Computed values

compound	symmetry	functional	result
BaLa2Ag2Sn2	R-3m	r2SCAN	ε2^inter(3 eV) 12; ε2^inter(5 eV) 5.8
La2Ag3Ga4Al	P-4m2	r2SCAN	ε2^inter(3 eV) 12; ε2^inter(5 eV) 6.9
Zr3NiRhAuZn3	P-6	r2SCAN	ε2^inter(0.5 eV) 103; ε2^inter(0.75 eV) 36; ε2^inter(1 eV) 26; ε2^inter(1.25 eV) 22; ε2^inter(1.5 eV) 21; ε2^inter(2 eV) 27
La2Zn5Al	Cmcm	r2SCAN	ε2^inter(0.5 eV) 79; ε2^inter(0.75 eV) 54; ε2^inter(1 eV) 38; ε2^inter(1.25 eV) 32; ε2^inter(1.5 eV) 28; ε2^inter(2 eV) 20
MgAg2Ga4	Imm2	r2SCAN	ε2^inter(3 eV) 7.2; ε2^inter(5 eV) 3.6
Nb12P7	P-6	r2SCAN	ε2^inter(0.5 eV) 81; ε2^inter(0.75 eV) 60; ε2^inter(1 eV) 55; ε2^inter(1.25 eV) 51; ε2^inter(1.5 eV) 37; ε2^inter(2 eV) 28
LaPt6Ga4	P-6m2	r2SCAN	ε2^inter(0.5 eV) 46; ε2^inter(0.75 eV) 23; ε2^inter(1 eV) 29; ε2^inter(1.25 eV) 25; ε2^inter(1.5 eV) 27; ε2^inter(2 eV) 21
PtCu5Zn6	Cmmm	r2SCAN	ε2^inter(0.5 eV) 127; ε2^inter(0.75 eV) 44; ε2^inter(1 eV) 18; ε2^inter(1.25 eV) 8.8; ε2^inter(1.5 eV) 5.1; ε2^inter(2 eV) 2.8
NiIr2	I4/mmm	r2SCAN	ε2^inter(0.5 eV) 163; ε2^inter(0.75 eV) 112; ε2^inter(1 eV) 81; ε2^inter(1.25 eV) 58; ε2^inter(1.5 eV) 42; ε2^inter(2 eV) 29
ScPt12Sn3	P4/mmm	r2SCAN	ε2^inter(3 eV) 19; ε2^inter(5 eV) 8.0
RhPt2Ga2	P-3m1	r2SCAN	ε2^inter(0.5 eV) 28; ε2^inter(0.75 eV) 21; ε2^inter(1 eV) 24; ε2^inter(1.25 eV) 27; ε2^inter(1.5 eV) 27; ε2^inter(2 eV) 20
LaEu2SnN	P4/mmm	r²SCAN+rVV10	ε2^inter(0.5 eV) 23; ε2^inter(0.75 eV) 16; ε2^inter(1 eV) 15; ε2^inter(1.25 eV) 14; ε2^inter(1.5 eV) 14; ε2^inter(2 eV) 13
LaIrZn3	Cmcm	r2SCAN	ε2^inter(0.5 eV) 91; ε2^inter(0.75 eV) 58; ε2^inter(1 eV) 37; ε2^inter(1.25 eV) 34; ε2^inter(1.5 eV) 26; ε2^inter(2 eV) 17
SrMg2Cd4	I4/mmm	r2SCAN	ε2^inter(3 eV) 8.2; ε2^inter(5 eV) 1.6
ZrCuZn2	Cmcm	r2SCAN	ε2^inter(0.5 eV) 43; ε2^inter(0.75 eV) 34; ε2^inter(1 eV) 34; ε2^inter(1.25 eV) 32; ε2^inter(1.5 eV) 27; ε2^inter(2 eV) 23
Ca4Ag5Au2	P2/m	r2SCAN	ε2^inter(0.5 eV) 69; ε2^inter(0.75 eV) 25; ε2^inter(1 eV) 18; ε2^inter(1.25 eV) 18; ε2^inter(1.5 eV) 19; ε2^inter(2 eV) 9.9
Sr2MgPd4Sn3	P-4m2	r2SCAN	ε2^inter(3 eV) 6.7; ε2^inter(5 eV) 5.4
Ni5CuGa3	P6_3/mcm	r2SCAN	ε2^inter(3 eV) 9.3; ε2^inter(5 eV) 8.7
Sr2MgGa4Al3	P-4m2	r2SCAN	ε2^inter(0.5 eV) 31; ε2^inter(0.75 eV) 27; ε2^inter(1 eV) 17; ε2^inter(1.25 eV) 21; ε2^inter(1.5 eV) 23; ε2^inter(2 eV) 27
Hg4I	C2/m	r²SCAN+rVV10	ε2^inter(0.5 eV) 16; ε2^inter(0.75 eV) 14; ε2^inter(1 eV) 10; ε2^inter(1.25 eV) 9.4; ε2^inter(1.5 eV) 10; ε2^inter(2 eV) 12
La2IrAgAu	P4/nmm	r2SCAN	ε2^inter(0.5 eV) 52; ε2^inter(0.75 eV) 35; ε2^inter(1 eV) 20; ε2^inter(1.25 eV) 18; ε2^inter(1.5 eV) 24; ε2^inter(2 eV) 16
Y3Mg3RhAl2	P-62m	r2SCAN	ε2^inter(3 eV) 8.8; ε2^inter(5 eV) 6.2
ordered ScGa2.5Al0.5	Pbam	r2SCAN	ε2^inter(0.5 eV) 29; ε2^inter(0.75 eV) 13; ε2^inter(1 eV) 15; ε2^inter(1.25 eV) 21; ε2^inter(1.5 eV) 38; ε2^inter(2 eV) 42
TiRhPdAl	I-4m2	r2SCAN	ε2^inter(0.5 eV) 43; ε2^inter(0.75 eV) 31; ε2^inter(1 eV) 29; ε2^inter(1.25 eV) 27; ε2^inter(1.5 eV) 27; ε2^inter(2 eV) 22